an O vacancy in amorphous Ga-Zn oxide (Ga:Zn = 2:1) | HSE06 hybrid DFT (remark: a learned potential made the glass; not checked against measurements; the RPA puts such levels lower in energy) | σ[ε(+2/0)], site-to-site: 0.30 eV | standard deviation over sites of the transition level ε(+2/0), including any exothermic hop at each charge: 0.35 eV | σ of ε(+2/0) over sites, both charges on the same site: 0.29 eV
MgCu4In (F-43m) | LAK (remark: not checked against measurements) | SF, summed over both spins: 35.8 Å⁻² | Fermi velocity averaged over the Fermi surface: 8.33 ×10⁵ m/s | DOS at EF: 0.438 states/(eV atom)
aqueous-phase peroxyacetic acid oxidation of the Ge-H bond in a GeH(SiH3)F-H cluster representing SiGe, 3 additional explicit water molecules, 1 M etchant, stepwise oxidation | ωB97M-V/SMD//B3LYP-D4 (remark: this method missed its lab check) | electronic energy of the reactant complex relative to the isolated reactants: -33.4 kJ mol⁻¹ | electronic energy ΔE of the addition intermediate referenced to the free reactants: -38.7 kJ mol⁻¹ | E_elec(PC) rel. to isolated reactants: -426.2 kJ mol⁻¹
an extra Al atom in amorphous Al2SiO5, charge +3, mean over cells | r2SCAN meta-GGA (remark: a learned potential made the glass) | Bader charge of Al at the migration saddle point: 2.58 e | total magnetic moment at the transition state of migration: 0 Bohr magnetons | d_min(Al–X), X = any atom, migration saddle point: 1.73 Å | distortion energy of the amorphous matrix at the saddle point for migration: 7.61 eV
slab model of the monoclinic Hf0.5Zr0.5O2 (011) surface (P21/c, free-standing, 12 cation layers), plane-by-plane Hf/Zr ordering, uncovered surfaces | r2SCAN+rVV10 (remark: not checked against measurements; the k-mesh can miss a band edge) | electron affinity from the bulk CBM, averaged over both surfaces: 2.05 eV
Si–Cr pair (neutral atoms, isolated), lowest state found, head-on (180° c.m. scattering), c.m. energies | scalar-relativistic MP2 (remark: not checked against measurements) | distance of closest approach at 1 eV: 1.806 Å | distance of closest approach at 3 eV: 1.592 Å | distance of closest approach at 10 eV: 1.412 Å | distance of closest approach at 30 eV: 1.161 Å | distance of closest approach at 100 eV: 0.905 Å | distance of closest approach at 1000 eV: 0.4428 Å
gas-phase dissociative ionization e⁻ + Si(NMe2)(OMe)2 → Si(OMe)2 + NMe2⁺ + 2 e⁻ | PBE0-D3(BJ)//ωB97X-D3(BJ) (remark: not checked against measurements; a ground state's spin is unsure; the ion is taken intact, though it has a lower isomer) | thermochemical threshold at 0 K: 10.66 eV
amorphous Al2O3 with 7.2 OH groups/nm², surface Al atom (bonded to 4 O, and to N of the adsorbate; 1.5 Å below the adsorbate-free surface's top heavy atom) beside intact adsorbed NH, surface coverage 0.90 nm⁻² | HSE06 ΔSCF on r2SCAN+rVV10 geometries (remark: one small patch, and a learned potential made the glass; the surface is metastable, as it has a lower form; its calibration, in a metal, may not carry over; at best metastable, as a reacted form is lower; a bond of the surface opens) | aluminum 2p3/2 ionisation energy referred to the adsorbate-free surface's vacuum level after calibration against a single measured line: 79.93 eV
zinc-blende aluminium arsenide (F-43m), O_As defect, ground-state structure at each charge state q | HSE06 hybrid DFT (remark: not checked against measurements) | charge-state transition level (0/+) referenced to the VBM: 1.41 eV | pressure coefficient of the (+1/0) transition level relative to the valence band maximum: -15 meV/GPa | pressure coefficient of the depth of the (+1/0) charge transition level below the conduction band edge: -5 meV/GPa
Ru(0001), with a quarter layer of O in hcp hollows (2×2), surface Ru atom (bonded to 9 Ru, and to N of the adsorbate; 1.1 Å below the adsorbate-free surface's top heavy atom; one of 2 alike) beside intact adsorbed Mo(NMe2)4, coverage 0.99 per nm² | r2SCAN+rVV10 (remark: partly dissociated, with a bond stretched by over 18%) | length of the shortest ruthenium–ruthenium bond: 2.64 Å | longest Ru-Ru bond distance: 2.74 Å | distance from surface Ru to the bonded N atom of the adsorbate: 2.25 Å
(Mg, Hf)-codoped w-Al0.67Sc0.33N with Mg on 4.17% and Hf on 4.17% of cation sites, σ = 0, single SQS configuration, Al28Sc16Hf2Mg2N48 | r2SCAN meta-GGA | static dielectric tensor component ε11 = ε22 at constant strain (3 ∥ c): 9.64 | static k value along c at fixed strain: 13.52
B-ditantalum pentoxide, F_i defect | DD-RSH-CAM (remark: the guest may have taken a host atom's site) | F–Ta nearest-neighbour bond length for charge +3: 1.96 Å | F–Ta nearest-neighbour bond length for charge +2: 1.94 Å | F–Ta nearest-neighbour bond length for charge +1: 1.96 Å
3C-carborundum (F-43m), (V_Si–V_C) defect complex, 3C polytype, charge +1, spin 3/2, about C3v symmetry, nucleus: Si with 3 C at 1.86 to 1.87 Å, 3.78 Å from the atom with the most spin, mean of 3 alike | r2SCAN on HSE06 geometries (remark: a state with opposed spins is lower; not HSE06's ground state) | site spin magnetisation (Voronoi-cell integration): 0.012 electrons
uncharged aqueous species [Nb(C6H6O7)(OH)3], octahedral, singlet, ligand bound by 1 alcohol O and 2 carboxyl O, protonated at carboxyl O ×2; ligand, in any protonation state: citrate | B3LYP-D4/C-PCM with 12 explicit outer waters | mean bond length from Nb to the ligand's alcohol O: 1.980 Å | mean niobium–carboxyl oxygen bond length: 2.223 Å | mean Nb–O(hydroxido) bond length: 1.893 Å | nHB donated to outer-shell waters: 4 | number of H-bonds accepted from outer-shell waters: 6
bare C54-TiSi2(001), reaction Si-[C3H9Si]* + Hf(NMe2)4 → Si-Hf(NMe2)3* + [C3H9Si]NMe2* (Hf(NMe2)4 = tetrakis(dimethylamido)hafnium) at a full inhibitor layer of (dimethylamino)trimethylsilane (bound by SiMe3(NMe2) → SiC3H9* + C2H6N*; 1.3 per nm²), 1.57 nm² cell, gas at 10 Pa | transition-state theory on r2SCAN+rVV10 (remark: not checked against measurements; other bonds change too; the slab has a lower form; with estimated vibrations) | log10(net TOF / s⁻¹) at 150 °C, without competing reactions: -22.3 | log10(net TOF / s⁻¹) at 250 °C, without competing reactions: -19.4 | log10(net TOF / s⁻¹) at 350 °C, without competing reactions: -17.4
N dangling bond (backed by two Si) near the interface of nitrided SiO2 on Si0.75Ge0.25(110) strained to Si, 0.3 Å into the amorphous SiO2 from interface 2, total charge 0, reaction: N-H → bare N + H in a nearby bond | HISS + transition-state theory with a kT/h prefactor (remark: one path at one site in one model; the bonds that change differ from those named; not checked against measurements) | log10(kf/s⁻¹) with zero-point energy correction at 125 °C: -28.3 | log10(kf/s⁻¹) with zero-point energy correction at 400 °C: -11.3
breaking of the Si-Si bond by HF2⁻ in aqueous solution (silicon below its native oxide modeled as the cluster Si(OSiH3)3-SiH3), 1 M etchant, 3 more waters treated explicitly, associative channel | LC-ωPBE-D3(BJ)/SMD//B3LYP-D4 (remark: this method missed its lab check) | relative free energy of the product complex (PC) at 25 °C, with the sum of the isolated reactants set to zero: -89.5 kJ mol⁻¹
copper (Fm-3m), Zr_Cu + N_i defect complex, supercell with 108 lattice sites | RPBE on rescaled r2SCAN geometries (remark: not checked against measurements; only an order of magnitude, with no vibrational entropy) | equilibrium log₁₀[c_pair/(c1 c2)] in dilute solution at 100 °C (c1 and c2 for unpaired atoms, all concentrations per host atom): 16.7 | equilibrium log₁₀[c_pair/(c1 c2)] in dilute solution at 400 °C (c1 and c2 for unpaired atoms, all concentrations per host atom): 9.6
an O vacancy with added H near the interface of amorphous Al2O3 on amorphous InGaZn4O7, 0.1 Å into the amorphous Al2O3 from interface 1 | r2SCAN meta-GGA (remark: one site in one model; the passivant doesn't stay bonded at the defect; this method missed its lab check) | equilibrium O-H bond length, charge state +3: 1.011 Å | harmonic O–H stretching wavenumber in charge state +3: 2836 1/cm | anharmonic O-H stretch vibration wavenumber, q = +3: 2364 1/cm | harmonic O–²H stretching frequency, charge state +3: 2065 1/cm | anharmonic O–D stretching-mode wavenumber (q = +3): 1823 1/cm
gas-phase dissociative ionization e⁻ + MgH(OEt) → Mg(OEt)⁺ + H + 2 e⁻ | r2SCAN-D4//ωB97X-D3(BJ) (remark: not checked against measurements) | thermochemical threshold at 0 K: 10.16 eV
gaseous W(NMe2), name: (dimethylamido)tungsten | ωB97M-V without VV10//ωB97X-D3(BJ) (remark: not checked against measurements) | mean static electronic polarisability: 16.6 Å3
gaseous WCl5(C2H4), name: pentachloro(ethylene)tungsten | PBE0-D3(BJ)//ωB97X-D3(BJ) (remark: not checked against measurements) | vertical IP: 8.45 eV | adiabatic ionization energy (AIE): 8.27 eV | EA_v: 3.07 eV | adiabatic electron affinity (AEA): 3.35 eV | VDE of the anion: 3.62 eV
gaseous Ta(NEtMe), name: (ethylmethylamido)tantalum | B2GP-PLYP-D3(BJ)//ωB97X-D3(BJ) (remark: not checked against measurements; spin-contaminated) | EA_v: 0.02 eV | adiabatic electron affinity (AEA): 0.09 eV | VDE of the anion: 0.18 eV
one P-for-Si substitution 4.4 Å deep in tetragonal WSi2(112) with Si termination | rev-vdW-DF2 | height of P relative to the top atomic plane of the clean surface: -4.43 Å | off-site displacement of P: 0.03 Å | r(P–nearest W): 2.52 Å | r(P–nearest Si): 2.64 Å | Bader net atomic charge Q(P): -0.67 e | largest shift in a host atom's position: 0.12 Å
the reaction CH2N* → HCN* + H* on Al-terminated Al3Ta(110) | harmonic transition-state theory on RPBE//rev-vdW-DF2 | log10 of the forward rate coefficient in s⁻¹ at 200 °C: -1.8 | log10 of the forward rate coefficient in s⁻¹ at 300 °C: 0.9 | log10 of the forward rate coefficient in s⁻¹ at 400 °C: 2.8
amorphous silicon oxycarbide with 9% C and no H (modelled as Si42C10O64), one Ne atom, at one cell's bottleneck, in a ring of 9 Si and 9 O atoms, centred 2.44 Å from the nearest atom of the undisturbed glass, closest contact Ne to O 2.49 Å | r2SCAN on r2SCAN+rVV10 geometries (remark: not checked against measurements; the glass is a bond-switching model) | permeation energy barrier ΔE_perm (top of the easiest pathway through the glass, with the free gas as zero): 0.14 eV | activation energy for diffusion, from the most stable site to the top of the easiest path through the glass: 0.19 eV
beta-trisilicon tetranitride, S_N defect, N 2c site on the threefold axis, +1 charge state, free-carrier scattering neglected, directionally averaged | r2SCAN + T-matrix and Boltzmann transport (remark: this method missed its lab check on dopants that give free carriers; the defect's scattering is probably a little low; this method makes the pure crystal's conductivity far too high) | kL (300 K, defect conc. 1e17 cm⁻³): 205 W/mK | kL (300 K, defect conc. 1e18 cm⁻³): 202 W/mK | 300 K lattice thermal conductivity at a defect density of 1E19 cm-3: 185 W/mK | kph (300 K, defect conc. 1e20 cm⁻³): 124 W/mK | phononic thermal conductivity at 300 K with 1 × 10²¹ defects per cubic centimetre: 57.9 W/mK
gas-phase reaction ZrCl3(OAc) → ZrCl3 + OAc | PBE0-D3(BJ) (remark: not checked against measurements) | bond dissociation enthalpy at 298 K: 494.7 kJ mol⁻¹ | entropy of reaction, ΔS_rxn (T = 298 K, P = 1 bar): 174 J/(mol K)
H2NCH2CH2NH2-assisted aqueous reaction Si(NH2)3-NH2 + H2O (Si–N cleavage, silicon nitride cluster model), 1 M etchant, 3 more waters treated explicitly, associative channel | r2SCAN-D4/SMD//B3LYP-D4 (remark: this method missed its lab check; ωB97M-V's Si-N barriers are far below those from measured etch rates) | activation free energy at 25 °C (largest rise from the reactants or any earlier minimum): 45.7 kJ mol⁻¹ | log10 of the per-bond transition state theory rate in s⁻¹ at 25 °C in 1 M etchant: 4.8
F-for-O substitution in amorphous In-Zn oxide with 1 In to every 1 Zn, O site originally coordinated by two Zn (1.87, 1.95 Å) and one In (2.03 Å), Fermi level at the CBM, referenced to ½F2 and ½O2 | r2SCAN meta-GGA (remark: a learned potential made the glass; not checked against measurements; one site in one model) | defect formation energy, q = +1: -1.50 eV
bare Cu2O(111), ordered monolayer of the thiol C4H10S (R-SH → RS* + H*, R = butyl, H* on a surface anion) | rev-vdW-DF2 (remark: this kind of calculation missed its lab check; a non-stoichiometric surface may be more stable; at one density or more, the molecules pull a cation off the surface, and may etch it; at one density or more, includes a rearrangement of the surface) | more stable of the coverages 3.23 and 4.84 by energy per molecule: 3.23 molecules/nm²
HfO2 in the polar orthorhombic Pca2_1 phase, ε_biax = +1%, (001) film, monodomain, axes: 1 long, 3 along P (P = 0 in fluorite) | DFT-LDA (remark: not checked against measurements) | clamped-film piezoelectric coefficient d33,f along the film normal: -4.52 pm/V